DFT results

protonolysis channel of the gas-phase TiI4 + CH3CH(CH3)OH reaction leading to Ti(CH3CH(CH3)O)I3 + HI by r2SCAN-D4//ωB97X-D3(BJ) (remark: the same calculation in ωB97M-V missed its lab check on transition metals' reaction enthalpies) → enthalpy change of the reaction at 298 K -35.1 kJ/mol
gas-phase reaction Al(CH3)Cl2 → AlCl + CH3Cl by ωB97M-V//PBE0-D3(BJ) (remark: not checked against measurements) → reaction enthalpy ΔrH at T = 298 K 284.4 kJ/mol
vapor-phase CH3OH addition to CrO2Cl2 producing CrO(CH3O)(OH)Cl2 by PBE0-D3(BJ)//ωB97X-D3(BJ) (remark: not checked against measurements) → enthalpy change of the reaction at 298 K 43.1 kJ/mol
gas-phase reaction AlH2Br → AlBr + H2 by PBE0-D3(BJ) (remark: not checked against measurements) → reaction enthalpy ΔrH at T = 298 K 69.3 kJ/mol, reaction entropy change, ΔSr, at 298 K and 1 bar 105 J/(mol K)
the gas-phase reaction TaEt5 + NH3 → TaEt4(NH2) + C2H6 by r2SCAN-D4//PBE0-D3(BJ) (remark: not checked against measurements) → reaction enthalpy ΔHr at T = 298 K -116.3 kJ/mol
gas-phase insertion reaction of SiCl2 with WO2Cl2 giving WO2(SiCl3)Cl by r2SCAN-D4//ωB97X-D3(BJ) (remark: the same calculation in ωB97M-V missed its lab check on transition metals' reaction enthalpies) → enthalpy change of the reaction at 298 K -116.0 kJ/mol
the gas-phase protolysis BBr3 + HCOOH → BBr2OCHO + HBr by PW6B95-D3(BJ)//ωB97X-D3(BJ) → enthalpy change of the reaction at 298 K -24.0 kJ/mol
CuCl + Si2H6 → Cu(SiH3) + SiH3Cl (silylation, gas phase) by r2SCAN-D4//ωB97X-D3(BJ) (remark: not checked against measurements) → enthalpy change of the reaction at 298 K -36.5 kJ/mol
gas-phase reaction SeH(iPr) → Se + C3H8 by ωB97M(2)//PBE0-D3(BJ) (remark: not checked against measurements) → reaction enthalpy ΔHr at T = 298 K 163.8 kJ/mol
vapor-phase SiH4 addition to MoOF4 producing Mo(SiH3)(OH)F4 by ωB97M-V//ωB97X-D3(BJ) (remark: not checked against measurements; a species has a lower, rearranged form) → enthalpy change of the reaction at 298 K 97.2 kJ/mol, reaction Gibbs free energy (T = 100 °C, p = 1 bar) 143.1 kJ/mol, reaction Gibbs free energy (T = 200 °C, p = 1 bar) 155.4 kJ/mol, reaction Gibbs free energy (T = 300 °C, p = 1 bar) 167.5 kJ/mol, reaction Gibbs free energy (T = 400 °C, p = 1 bar) 179.4 kJ/mol
gas-phase reaction Al(C2H5)2(EtCp) → Al(C2H5)2 + EtCp by CCSD(T)//PBE0-D3(BJ) (remark: not checked against measurements) → reaction enthalpy ΔrH at T = 298 K 333.2 kJ/mol
exchange reaction TiCl4(g) + BH3(g) → TiHCl3(g) + BH2Cl(g) by r2SCAN-D4//ωB97X-D3(BJ) (remark: not checked against measurements) → enthalpy change of the reaction at 298 K 83.5 kJ/mol